formula & symmetry & theory & density ρ [g/cc] & ΔE vs. competing phases [meV atom⁻¹] & cohesive energy [eV per atom] & DOS at the Fermi level [per eV per atom] \\
\hline
TcOsAl2 & Fm-3m & r²SCAN & 10.39 & 163 & 5.76 & 0.76 \\